Q: What does RPBE on r2SCAN geometries give for Zr on W's site in WC (P-6m2) (rich limits set by the pure elements or spontaneous vacancies, ignoring other compounds) (remark: not checked against measurements; may not be converged with the cell's size)?
A: The solution energy of Zr under W-rich conditions, relative to bulk Zr is 1.03 eV and the solution energy of Zr under C-rich conditions, relative to bulk Zr is 0.62 eV.

Q: What does r2SCAN+rVV10 on rescaled r2SCAN geometries give for P at a vacancy trap site in Ta (Im-3m) (P coordinated by 14 Ta, vacancy formation energy included, P referenced to gas-phase P2) (remark: not checked against measurements)?
A: The solution energy without ZPE correction is -1.75 eV and the heat of solution with the ZPE correction calculated in r2SCAN is -1.75 eV.